[r2SCAN+rVV10] cubic PdOsSc2 in Fm-3m: density ρ = 9.57 g/cc, energy above the convex hull of competing phases = 49 meV per atom, cohesive energy Ec = 6.08 eV atom⁻¹, Fermi-level density of states = 0.26 per eV per atom
[r2SCAN+rVV10] Ca6Bi3O in Cc (remark: the magnetic order is undecided): net magnetization = 0.09 Bohr magnetons per atom
[r²SCAN] (112) perovskite GaLuO3 surface in Pnma: surface energy per unit area = 1.49 J/m^2
[r2SCAN, with independent particles] hexagonal WTaSe4 in P-6m2: film extinction coefficient at 365 nm = 1.43, n (film, λ = 365 nm) = 3.10
[r²SCAN] (211) fcc iridium surface in Fm-3m: surface energy per unit area = 3.01 J/m^2
[r2SCAN, from the Fermi surface] rhombohedral Zr4ScTe8 in R-3m: direction-averaged plasma frequency = 3.11 eV
[vdW-DF3-opt2] Sc3AsTe2 in R-3m: E_f = -1.35 eV atom⁻¹
[r²SCAN] α-Hf2O(PO4)2 in C2/m: shear modulus G = 55 GPa, E = 138 GPa